DFT results

DFT-PBE predicts that Hg2SSe in P-4m2 (+1% biaxial strain in the (001) plane) has a lattice strain Δd/d0 of the (001) planes of -1.491 %.
DFT-PBEsol predicts that V4Zn5 in I4/mmm (-1.6% biaxial strain in the (001) plane) has a lattice strain Δd/d0 of the (001) planes of 2.261 %.
DFT-PBEsol gives tetragonal BaCPd2Te in P4mm ((001) biaxial strain, ε = -3%) a lattice strain Δd/d0 of the (001) planes of 3.660 %.
DFT-PBE predicts that tetragonal LaPd2Si2 in I4/mmm ((001) biaxial strain, ε = +0.75%) has a lattice strain Δd/d0 of the (001) planes of -0.754 %.
DFT-PBEsol gives Pb2HfTiO6 in I4/m (+1.6% biaxial strain in the (001) plane) a lattice strain Δd/d0 of the (001) planes of -1.143 %.
DFT-PBEsol gives tetragonal BrCs2I5Sn in I4mm ((001) biaxial strain, ε = -1.2%) a lattice strain Δd/d0 of the (001) planes of 1.222 %.
DFT-PBEsol gives CuAu-ordered AsGa2P ((001) biaxial strain, ε = -1.5%) a lattice strain Δd/d0 of the (001) planes of 1.328 %.
DFT-PBEsol predicts that AlVAs2Br2 in I-4m2 (+3% biaxial strain in the (001) plane) (remark: doubtful) has a lattice strain Δd/d0 of the (001) planes of -1.741 %.